Computed values

thermal ALD of Rh on Rh(211) from Rh(EtCp)(chd), then N2H4, doses: 10 Pa for 2 s then 100 Pa for 10 s, with 5 s purges, chd: 1,3-cyclohexadiene | a mean-field microkinetic model on rev-vdW-DF2 (worse than guessing on published processes) (remark: this model missed its lab check; every site acts as a step edge in the model; the precursor already loosens a ligand as it lands; the model has no sink for the precursor's carbon, so any that stays limits growth; rests on which adsorbates are assumed to crowd each other; the precursor may go on decomposing, so the real window may end far lower; the film may be impure) | T_min of the ALD window (scan range 50–400 °C) 350 °C